## bare siloxane-terminated α-quartz SiO2(0001), reaction WF6 → WF5* + F* (dissociative adsorption), simulation cell of area 1.44 nm²
r2SCAN+rVV10 results
remark: this method missed its lab check on barriers; may be largely strain
ΔE‡ relative to the adsorbed reactants: 2.54 eV
transition-state energy relative to the separated reactants: 2.26 eV
overall energy barrier (largest rise from any state to a subsequent one): 2.54 eV